Q: What does PBE give for Sn3Sb2 in Pn-3m (+2% biaxial strain in the (001) plane)?
A: The strain energy is 1.389 meV/atom and the mean in-plane stress σ∥ (positive = tensile) is 0.289 GPa.

Task: estimate the LDA result for t-Te (-1.5% biaxial strain in the (10-10) plane).
Answer: strain energy 3.476 meV/atom and mean in-plane stress σ∥ (positive = tensile) -1.185 GPa

Q: What does PET-OMat-S (machine-learned potential) give for CaYb in Pmmn (-1.5% uniaxial strain along [100]) (remark: doubtful: it relaxed to a cell whose proportions differ from the given one's by over 8%)?
A: The strain energy is 0.723 meV/atom and the σ_uniaxial (tensile > 0) is -0.493 GPa.

Q: What does GFN1-xTB (tight binding) give for SnPbSi6 in R3m (-1.5% biaxial strain in the (0001) plane, other dimensions held)?
A: The strain energy is 4.771 meV/atom and the mean in-plane stress σ∥ (positive = tensile) is -2.085 GPa.

Task: estimate the r2SCAN result for RbCsSiBrI₅ in Imm2 (+0.8% biaxial strain in the (001) plane).
Answer: strain energy 0.199 meV/atom and mean in-plane stress σ∥ (positive = tensile) 0.111 GPa

Q: What does PBEsol+U give for SnCdCu₂O₄ in C2/m (+2% biaxial strain in the (001) plane)?
A: The strain energy is 6.960 meV/atom and the mean in-plane stress σ∥ (positive = tensile) is 4.184 GPa.

Task: estimate the PET-OMat-S (machine-learned potential) result for a 2D slab of GeBi₂S₂Te₂ (+0.8% uniaxial strain in its plane, at right angles to a shortest lattice vector).
Answer: strain energy 0.195 meV/atom and in-plane uniaxial stress (+ tensile, − compressive) 0.383 N/m

Task: estimate the SCAN result for YSc3AlN5 in Cm (+0.5% biaxial strain in the (010) plane).
Answer: strain energy 0.622 meV/atom and mean in-plane stress σ∥ (positive = tensile) 1.750 GPa

Task: estimate the PET-MAD-S 1.6 (machine-learned potential) result for MoWTaP₃ in P3m1 (+1.5% uniaxial strain along [0001]).
Answer: strain energy 3.528 meV/atom and σ_uniaxial (tensile > 0) 4.969 GPa

Q: What does PBE give for Li2BiAsF12 in P-1 (+0.5% uniaxial strain along [001])?
A: The strain energy is -0.102 meV/atom and the σ_uniaxial (tensile > 0) is 0.115 GPa.

Task: estimate the PBEsol result for monoclinic GaInO₃ in C2/m (+3% biaxial strain in the (010) plane).
Answer: strain energy 16.57 meV/atom and mean in-plane stress σ∥ (positive = tensile) 7.270 GPa

Task: estimate the PBE result for Sn₄CuAg₁₁ in Pmm2 (+1.2% biaxial strain in the (001) plane) (remark: doubtful).
Answer: strain energy 1.642 meV/atom

Task: estimate the PBE result for wolframite-type WZnO₄ (+3% shear strain between [100] and [010]).
Answer: strain energy 0.554 meV/atom and shear stress τ 0.524 GPa

Task: estimate the PET-OMat-S (machine-learned potential) result for a 2D slab of CdSnSSe (+1.6% biaxial strain in its plane).
Answer: strain energy 1.698 meV/atom and average in-plane stress (tensile positive) 0.337 N/m

Task: estimate the PBEsol result for Sn₂ScSrSi₂ in Amm2 (-1.5% biaxial strain in the (001) plane, other dimensions held) (remark: doubtful).
Answer: strain energy 5.241 meV/atom

Q: What does Stillinger-Weber (force field) give for Zn₂Hg₂SeSTe₂ in P3m1 (+3% uniaxial strain along [0001])?
A: The strain energy is 5.366 meV/atom and the σ_uniaxial (tensile > 0) is 2.127 GPa.

Q: What does BLYP+D3 give for AlKTe₂ in I4/mcm (-2% biaxial strain in the (001) plane)?
A: The strain energy is 4.443 meV/atom and the mean in-plane stress σ∥ (positive = tensile) is -1.115 GPa.

Task: estimate the CHGNet 0.3.0 (machine-learned potential) result for GaCuS₂ in P4/mmm (+1% uniaxial strain along [001]).
Answer: strain energy 0.845 meV/atom and σ_uniaxial (tensile > 0) 1.585 GPa

Task: estimate the PBE+D3(BJ) result for Sn₃TiHfS₅Se₅ in P3m1 (-0.75% biaxial strain in the (0001) plane).
Answer: strain energy 1.233 meV/atom and mean in-plane stress σ∥ (positive = tensile) -1.092 GPa

Task: estimate the SevenNet-0 (machine-learned potential) result for Pd₂Pt in I4/mmm (-1% uniaxial strain along [100]).
Answer: strain energy 0.793 meV/atom and σ_uniaxial (tensile > 0) -1.670 GPa

Task: estimate the PBEsol result for Al₃GaO₆ in Cm (-1.5% biaxial strain in the (001) plane).
Answer: strain energy 5.280 meV/atom and mean in-plane stress σ∥ (positive = tensile) -5.476 GPa

Q: What does PBEsol give for Al4SbPAs2 in Pm (-1% biaxial strain in the (001) plane)?
A: The strain energy is 2.313 meV/atom and the mean in-plane stress σ∥ (positive = tensile) is -1.537 GPa.

Task: estimate the PBE result for Cd₆S₃SeTe₂ in P3m1 (+4.5% biaxial strain in the (0001) plane).
Answer: strain energy 24.48 meV/atom and mean in-plane stress σ∥ (positive = tensile) 2.902 GPa

Task: estimate the PET-OMAD-S (machine-learned potential) result for PtZrSi₂ in Pmc2₁ (+1% uniaxial strain along [010]).
Answer: strain energy 0.930 meV/atom and σ_uniaxial (tensile > 0) 1.856 GPa